Q: What does HSE06+D3(BJ) give for a regular Sn-Al bond with added F near the interface of amorphous Al2O3 on SnO(001) (0.7 Å from interface 1 on the SnO side) (remark: one site in one model; the passivant doesn't stay bonded at the defect; not checked against measurements)?
A: The energy gained by binding F, relative to interstitial F 5.5 Å into SnO, for E_F at the SnO valence-band edge is 0.88 eV, the energy to release F into an interstitial site 5.5 Å into SnO, Fermi level mid-gap in SnO is 1.12 eV and the binding energy (bound if positive) versus interstitial F at a depth of 5.5 Å in SnO, Fermi energy at the CBM of SnO is 1.23 eV.